First-principles data

bare Ni(111), ordered monolayer of the thiol C11H25NS (R-SH → RS* + ½ H2, R = 11-aminoundecyl), 4.81 molecules per nm², 1 per cell
functional: optB88-vdW on rev-vdW-DF2 geometries
remark: not checked against measurements
SAM formation energy per molecule vs the unfunctionalized surface and gas-phase precursor (negative if exothermic): -2.93 eV

bare hexagonal La2O3(0001), ordered monolayer of the phosphonic acid C10H6F17O3P (R-PO(OH)2 → RPO3H* + H*, R = 1H,1H,2H,2H-perfluorodecyl, H* on a surface anion), 2.99 molecules per nm², 2 per cell
functional: rev-vdW-DF2
remark: not checked against measurements; protons moved, so the layer isn't quite the equation's product; includes a rearrangement of the surface
SAM formation energy per molecule vs the unfunctionalized surface and gas-phase precursor (negative if exothermic): -4.23 eV
grafting energy per unit area from the vapour onto the ungrafted surface (negative = favourable): -12.7 eV/nm²

bare Ir(111) substrate, ordered monolayer of the alkyne C20H38 (R-C≡CH → RCC* + ½ H2, R = octadecyl), 5.24 molecules/nm², 1 per cell
functional: rev-vdW-DF2
remark: not checked against measurements; a thicker slab probably binds a little more strongly
SAM formation energy per molecule vs the unfunctionalized surface and gas-phase precursor (negative if exothermic): -2.85 eV
grafting energy per unit area from the vapour onto the ungrafted surface (negative = favourable): -14.9 eV/nm²

bare (110) surface of NiAl, ordered monolayer of the phosphonic acid C8H19O3P (R-PO(OH)2 → RPO3H* + ½ H2, R = octyl), 4.33 molecules/nm², 1 per cell
functional: r2SCAN+rVV10 on rev-vdW-DF2 geometries
remark: not checked against measurements
SAM formation energy per molecule vs the unfunctionalized surface and gas-phase precursor (negative if exothermic): -2.98 eV
work function Φ of the uncoated substrate: 4.90 eV